compound & symmetry & system & method & remark & result \\
\hline
P63mc AlN containing 1.3×10²¹ cm⁻³ of C_Al substitutional defects (2.78% of Al sites) & - & periodic neutral dopants, r2SCAN lattice of the undoped material, dopant site symmetry m, SOC not included & r²SCAN & not checked against measurements & mean energy of the minority-spin C p level in the conduction band (above the valence band edge) 4.86 eV; bottom of the minority-spin C p level in the conduction band (above the valence band edge) 4.78 eV; top of the minority-spin C p level in the conduction band (above the valence band edge) 4.93 eV; filling of the minority-spin C p level in the conduction band 0.0 %; share on C of the minority-spin C p level in the conduction band 44 % \\
elementary step cyclo[C(CH2CH3)(SiI3)CHCHCHCH]* → cyclo[C(CH2CH3)(SiI2)CHCHCHCH]* + I* on NiSi(010) with mixed Ni/Si termination (lattice setting b < a < c) & - & - & optB88-vdW//rev-vdW-DF2 & the same calculation in rev-vdW-DF2 missed its lab check; the surface itself rearranges; further bonds break past the saddle & reaction barrier measured from the adsorbed reactant 0.48 eV; Ea,app (from the gas-phase reactant) -1.69 eV \\
a free-standing (-111) film of 6 cation layers cut from monoclinic (P21/c) Hf0.5Zr0.5O2 & - & Hf and Zr in alternate planes, 2×1 cell, bare, doped with 2 La for Hf and 1 O vacancy per 88 Å² cell, dopants in the second cation layer & PBEsol on r2SCAN+rVV10 geometries & not checked against measurements & energy of solution of lanthanum from hexagonal La2O3, forming monoclinic HfO2 0.822 eV per La; change in the vacuum level difference across the slab relative to the undoped slab (surface closer to the dopants minus surface farther away) -0.15 eV \\
antiparallel bilayer of MgCl2 on GaS with its upper layer shifted 5/12 of the cell's long diagonal from AbbA AcB stacking & - & sites lettered bottom to top, anions in capitals, strained to a common lattice, AbbA BaC at 1/3 & r2SCAN+rVV10 & not checked against measurements & stacking energy relative to AbbA BaC 6.15 meV per unit cell; distance from the top atomic plane of the lower layer to the bottom atomic plane of the upper layer 3.241 Å; ΔV (top vacuum − bottom vacuum) 82.3 mV \\
amorphous In-Ga-Zn oxide (In:Ga:Zn = 4:1:1) & - & O atom (of a hydroxyl; neighbours Ga at 2.21 Å (which has 5 O), In at 2.22 Å (5 O), In at 2.32 Å (5 O); H at 0.979 Å; 0.98 Å from the defect) at an O vacancy holding two H (charge +2; as one H on metal and a hydroxyl; the missing O was bonded to 3 In; nearest metals In at 2.1 Å, In at 2.1 Å, In at 2.2 Å, In at 3.0 Å and In at 3.5 Å) & LAK ΔSCF on r2SCAN geometries & a learned potential made the glass; the structure isn't a minimum in HSE06; without the cell's charged background, about 0.2 eV higher per unit of positive charge & O 1s binding energy relative to the average for oxygen in the defect-free film 2.18 eV \\
Si(110), with one H on each top Si atom & - & etch step (*Si)Si(OH)3 + H2O(g) → *SiH + Si(OH)4(g) (H2O breaking the last Si-Si back bond; once the site has reacted with 2 H2O), 1.25 nm² cell & r2SCAN+rVV10 & this method missed its lab check on barriers & energy barrier from the adsorbed reactants to the transition state 1.14 eV; transition-state energy minus the sum of the isolated reactant energies 0.63 eV \\
2H-MoTe2 & P63/mmc & Cu on Mo's site, with the pure elements as reservoirs & rev-vdW-DF2 with HSE06 band edges & not checked against measurements & formation energy (EF = Eg/2) 3.23 eV; ground-state defect charge for EF − EV = Eg/2 0.00 e \\
reaction Al(CH3CH(CH2)CH3)2(Me-amd)* → Al(CH3CH(CH2)CH3)2* + Me-amd* on Al/Cu-terminated θ-CuAl2(101) & - & Me-amd: N,N'-dimethylacetamidinate & r2SCAN+rVV10//rev-vdW-DF2 & the same calculation in rev-vdW-DF2 missed its lab check & reaction barrier measured from the adsorbed reactant 0.31 eV; Ea,app (from the gas-phase reactant) -1.48 eV \\
monoclinic hafnium(IV) oxide & No. 14 & interstitial Fe (Fe_i), 300 K, defect conc. 1E20/cm3, q = +2, 2 unpaired e⁻, relaxation-time approx., excl. free-carrier scattering & PBEsol (partly with r2SCAN force constants) + T-matrix and Boltzmann transport & the same calculation in r2SCAN missed its lab check on dopants that give free carriers; the defect's scattering is probably a little low; leaves out scattering by the defect's spin or reorientation; the host's anharmonic force constants fit less well than usual; sensitive to a small gap between the defect's levels & frequency below which phonons contribute 50% of κL 2.1 THz; phonon mean free path Λ corresponding to a normalized cumulative thermal conductivity of 50% 41 nm \\
clean (110) surface of tungsten & - & O atom (in ClOW; bonded to W, and to W of the surface) of reacted WOCl4 (split into ClOW (on W) and 3 × Cl (on W)), adsorbate coverage of 0.88 per nm² & RPBE ΔSCF on r2SCAN+rVV10 geometries & not checked against measurements; other products may be lower & BE(O 1s) + Φ(adsorbate-free surface) − BE(O 1s, O bonded to W in WOCl4 gas) -3.88 eV \\
Ga2SSe bilayer of GaSe-type layers in AbbA BccB stacking, the lower layer Se-Ga-Ga-S and the upper S-Ga-Ga-Se from the bottom & - & stacking sequence read from the bottom up, capital letters denote anions & HSE06 on r2SCAN+rVV10 geometries & not checked against measurements & calculated energy gap 2.68 eV \\
gaseous IrClBr & - & name: bromochloroiridium & binary-encounter-Bethe (BEB) theory on G0W0 levels//ωB97X-D3(BJ) & not checked against measurements & total electron ionization cross section at 70 eV 13.5 Å²; total electron ionization cross section at 100 eV 12.9 Å²; total electron ionization cross section at 200 eV 10.1 Å²; total electron ionization cross section at 500 eV 5.84 Å²; total electron ionization cross section at 1000 eV 3.52 Å² \\
Ga3AlP4 & P-43m & Ta on Ga's site, an ordered alloy & DD-RSH-CAM & a charge may not be stable & lowest value of q among the stable charge states -1 e \\
zinc-blende gallium monoarsenide & - & pair made of B replacing Ga and a Ga antisite on the As site (B_Ga–Ga_As), most stable geometry for each charge state & r²SCAN & the spin is unsure & (0/-) charge transition level above the VBM 0.27 eV; pressure coefficient of ε(0/-1) − EV -16 meV/GPa; pressure coefficient of the (0/-1) transition level relative to the conduction band, as depth below the CBM 127 meV/GPa \\
Si0.5Ge0.5(100)-(2×1), with one H on each dimer atom & - & etch step (*Ge)(*Si)Ge(OH)2 + H2O(g) → (*Si)Ge(OH)3 + *GeH (H2O breaking the Ge-Ge back bond; once the site has reacted with 1 H2O), at the Ge that starts bonded to O at 1.79, O at 1.80, Si at 2.40 and Ge at 2.44 Å, whose 2.44 Å bond breaks, 1.22 nm² cell & transition-state theory on RPBE//r2SCAN+rVV10 & r2SCAN+rVV10 missed its lab check on barriers; one random arrangement of the alloy & log₁₀ of the barrier-crossing rate (s⁻¹ per free site) from the gas phase at 25 °C and 1 Torr -22.7; log₁₀ of the barrier-crossing rate (s⁻¹ per free site) from the gas phase at 250 °C and 1 Torr -12.0; log₁₀ of the barrier-crossing rate (s⁻¹ per free site) from the gas phase at 600 °C and 1 Torr -6.2; log10(k/s⁻¹) for barrier crossing from the adsorbed state at 25 °C -14.4 \\
slab model of the orthorhombic Pca21 ZrO2 (100) surface (free-standing, 6 cation layers) & - & polar axis c, 1×2 cell, bare, doped with 1 Y for Zr and 1 interstitial H per 51 Å² cell, dopants in the middle layers & one-shot HSE06 on r2SCAN+rVV10 orbitals and geometries & not checked against measurements; the doped film is only metastable & solution energy for uptake of bixbyite Y2O3 and H2O and release of monoclinic ZrO2 0.384 eV per Y \\
beta-trisilicon tetranitride & No. 176 & Nb replacing Si (Nb_Si), charge -1, spin 1, about Cs symmetry, nucleus: Nb with 5 N at 1.96 to 2.60 Å, part of the defect and with the most spin & r2SCAN on HSE06 geometries & not checked against measurements & ⁹³Nb NQCC 36.7 MHz \\
cubic BAs & F-43m & Ni on B's site, net spin 2 μB at charge -1 and 1 μB at charge -2 & HSE & such energies were too low in their lab check & Eem^vert (e⁻ capture, initial q = -1) 0.07 eV; vertical optical ionization energy, electron to the conduction band, initial charge state -2 0.35 eV; vertical emission energy for radiative hole capture at charge state -2 1.47 eV; vertical absorption energy for exciting a valence band electron to the defect at charge -1 1.75 eV \\
surface reaction AlH(CH3)2(ads) → AlH(CH3)(ads) + CH3(ads) on Al/Ir-terminated IrAl(110) with preadsorbed Ir at a coverage of 15.6 nm⁻² & - & simulation cell of 1.02 nm² in the surface plane & harmonic transition-state theory on r2SCAN+rVV10//rev-vdW-DF2 & the same calculation in rev-vdW-DF2 missed its lab check on clean surfaces' barriers; a bond is so stretched that an adsorbate may be little more than its pieces; an adsorbed state may be short-lived; further bonds break past the saddle & lg(k_rev/s⁻¹) at 300 °C, site-normalised, unit coverages 2.7 \\
4H-carborundum & No. 186 & pair made of Cl replacing C and Ti replacing Si (Cl_C–Ti_Si), 4H polytype, charge -1, spin 1, on the quasi-cubic site of C and the quasi-cubic site of Si, about Cs symmetry, nucleus: Cl with 2 Si at 2.22 Å and 1 Ti at 2.37 Å, part of the defect, 2.37 Å from the atom with the most spin & PBEsol on HSE06 geometries & - & ³⁵Cl NQCC 19.6 MHz; net unpaired spin inside the atomic Voronoi polyhedron 0.081 electrons \\
the reaction Rh(C2H4)2(acac)* → Rh(CH3C(O)CHC(CH2)O)(C2H4)2* + H* on Rh(111) precovered with 11.4 Al per nm² & - & 1.57 nm² cell, acac: acetylacetonate & optB88-vdW//rev-vdW-DF2 & the same calculation in rev-vdW-DF2 missed its lab check on clean surfaces' barriers; the layer has a lower arrangement that the search missed; the barrier may be far too high, as the path may not begin at the reactant's lowest pose; the surface itself rearranges; the search may have missed a lower arrangement of the layer & Ea,app (from the gas-phase reactant) -2.80 eV \\
N on Si's site with added H near the interface of HfO2 on Si(001) & - & 1.8 Å into the Si from interface 1, the upper (001) face of Si against HfO2 & HSE & one site in one model; one charge is only metastable; includes a wider rearrangement of the stack; its depth differs with its charge; this method missed its lab check & 0/-2 CTL with respect to the VBM of Si 1.33 eV \\
alpha-aluminum(III) oxide & No. 167 & pair made of C replacing Al and Mg replacing Al (C_Al–Mg_Al), charge -1, spin 1/2, about C1 symmetry, nucleus: Al with 6 O at 1.76 to 2.08 Å, 2.9 Å from the atom with the most spin & DD-PBE0 on HSE06 geometries & the isotropic part lacks core polarization & isotropic hyperfine parameter a for ²⁷Al 13.6 MHz; ²⁷Al anisotropic hyperfine constant b (A∥ = a + 2b) 1.53 MHz \\
amorphous In-Ga-Zn-O (In:Ga:Zn = 3:1:1) & - & In atom (with a share of the trapped electrons; neighbours O at 2.11, 2.27 and 2.28 Å; nearest metal In at 2.94 Å; 2.64 Å from the defect) at an O vacancy holding one H (charge -1; as H on metal; the missing O was bonded to 2 In and 2 Zn; nearest metals Zn at 1.7 Å, In at 2.2 Å, Zn at 2.3 Å, In at 2.6 Å and Zn at 3.7 Å) & r2SCAN ΔSCF & not checked against measurements; a learned potential made the glass; it may ionize in a larger cell; metals trap two of the electrons, and in HSE06 such forms are almost never as stable as charge +1; without the cell's charged background, about 0.2 eV higher per unit of positive charge & In 3d binding energy relative to the average for indium in the defect-free film -0.49 eV \\
amorphous Ga-Zn-O with Ga:Zn = 2:1 & - & O atom (bonded to 2 Ga and 1 Zn; 3.86 Å from the defect) at an O vacancy holding two H (charge 0; as two H on metals; the missing O was bonded to 3 Ga; nearest metals Ga at 1.8 Å, Ga at 2.1 Å, Ga at 2.2 Å, Zn at 3.4 Å and Ga at 3.5 Å) & r²SCAN & not checked against measurements; a learned potential made the glass; with the core hole its sign may differ & O 1s binding energy shift without final-state effects, relative to the O average in the defect-free film 0.26 eV; initial-state O 1s core-level shift (CLS) from the same atom's binding energy in the pristine structure -0.01 eV \\
C & Fd-3m & Ge on C's site next to Mg on C's site, in its lowest form at each charge & DD-r2SCAN & - & Ω_rel for q = -1 with EF at the valence-band maximum 19.0 Å3; relaxation volume in charge state -1 with the Fermi level at the conduction band minimum 18.1 Å3; minimum dE_f/dε over defect orientations for biaxial tensile strain in the (001) plane, q = -1, EF at the VBM -1033 meV/%; largest (most positive) strain derivative of the formation energy among defect orientations, (001) biaxial tension, charge state -1, Fermi level at the valence band maximum -908 meV/%; strain sensitivity of the defect formation energy under [110] uniaxial tensile stress, signed minimum over orientations (q = -1, Fermi level at VBM) -577 meV/%; upper limit over orientations of the formation energy vs. tensile strain slope, uniaxial stress along [110], charge -1, Fermi energy at the valence band edge -323 meV/% \\
2H-MoS2 (P63/mmc) with Cl on 6.25% of the S sites (2.3×10²¹ cm⁻³) & - & bulk layered crystal, periodic array of neutral dopants, at the undoped r2SCAN+rVV10 lattice, site symmetry 3m, no spin-orbit coupling & TASK on r2SCAN+rVV10 geometries & not checked against measurements; another form is close in energy, and other methods may prefer it; its carriers are neither clearly free nor bound & calculated average energy above Ev of the dopant-induced gap band in the majority-spin channel 0.97 eV; calculated energy of the in-gap impurity band bottom in the majority-spin channel with respect to the valence band edge 0.60 eV; calculated in-gap IB maximum, E_max − Ev (majority spin) 1.39 eV; proportion of majority-spin in-gap impurity band states occupied by electrons 81 %; Cl-projected weight of the in-gap impurity band (majority spin) 9 %; total projected weight on Cl's neighbors of the in-gap impurity states in the majority spin channel 76 % \\
Ru(0001) with 0.25 ML of O in hcp hollows, (2×2) & - & band of the bend of CH bonded to two C and Pt (the 2nd highest in wavenumber of 5 such; one mode per cell) at the reacting site after the step Pt(MeCp)Me3 → C9H15Pt* + H* (Pt(MeCp)Me3 dissociates at a C-H bond of the ring's methyl), lateral cell size 1.0 nm² & r2SCAN+rVV10 & the product may have lower forms & assigned motion's contribution to the vibrational band 58 % \\
C2H4NO2⁻ binding to [Ce(H2O)8]³⁺ in water to give [Ce(C2H4NO2)(H2O)6]²⁺ with release of 2 H2O & - & ligand, in any protonation state: acetohydroxamate & PBE0-D3(BJ)/SMD//B3LYP-D4 with no outer waters & the same calculation in ωB97M-V/SMD missed its lab check; the method's mean absolute error on like measurements is 10.0 log units & log10 of the complex formation constant at 25 °C 15.4 \\
amorphous In-Ga-O with In:Ga = 1:2 & - & O atom (of a hydroxyl; neighbours Ga at 1.83 Å (which has 4 O), In at 2.19 Å (6 O); H at 0.974 Å; 0.97 Å from the defect) at interstitial H (charge -1; as a hydroxyl; nearest metals Ga at 2.5 Å, In at 2.7 Å, Ga at 2.8 Å, Ga at 3.0 Å and In at 3.1 Å) & r²SCAN & not checked against measurements; a learned potential made the glass; metals trap two of the electrons, and in HSE06 such forms are almost never as stable as charge +1; without the cell's charged background, about 0.2 eV higher per unit of positive charge; with the core hole its sign may differ & O 1s binding energy shift without final-state effects, relative to the O average in the defect-free film 0.35 eV; initial-state O 1s core-level shift (CLS) from the same atom's binding energy in the pristine structure 0.57 eV \\
saturated AlN(10-10) with one Al–NH2 bond per topmost Al and one N–H bond per topmost N & - & band of the Hf-N stretch of NH bonded to Al and Hf (mixed with the Hf-N stretch of NH2 bonded to Hf; one mode per cell) at the reacting site before the step N-H* + N-Hf(NH2)3* → (N)2Hf(NH2)2* + NH3 (earlier: HfCl4 binds at N-H and loses Cl as HCl, then NH3 replaces the grafted group's Cl with NH2, releasing HCl (three times)), lateral cell size 0.9 nm² & GGA-PBEsol & not checked against measurements; another conformer than in r2SCAN+rVV10; less sure, as it couples to atoms that were held; rough, from few k-points & total in-plane IR intensity per cell (both components added) 110 km/mol \\
the reactant complex of the gas-phase ligand exchange RhCl(PF3)2 + SiH(CH3)3 → RhH(PF3)2 + SiCl(CH3)3 & - & singlet & PBE0-D3(BJ)//ωB97X-D3(BJ) & not checked against measurements & enthalpy relative to the separated reactants at 298 K -104.2 kJ mol⁻¹ \\